First-principles data

thortveitite-type indium pyrosilicate, H interstitial by r²SCAN, against HSE06's band edges => donor ionisation energy (E$_C$ − E$_D$) 0.34 eV, distance of the deepest charge transition level from the closer band edge 0.34 eV, defect formation energy of the +1 hydrogen interstitial at the valence band edge with respect to gaseous H$_2$ -2.17 eV